Simulation summary

MgZrSnO4 in P21/c | r2SCAN+rVV10 | formation energy per atom -2.82 eV/atom
PSbV<sub>6</sub> in F4<sub>1</sub>32, #210 | DFT (r2SCAN) | bulk modulus 202 GPa
Fe<sub>12</sub>Mo<sub>2</sub>Ti<sub>3</sub>Y in P-62m, #189 | DFT (r2SCAN) | magnetic moment 1.41 μB per atom
NaLiSrS2 in P3m1 | r2SCAN+rVV10 | mass per unit volume 2.68 g cm⁻³ | energy relative to competing phases 62 meV/atom | energy of cohesion 3.95 eV/atom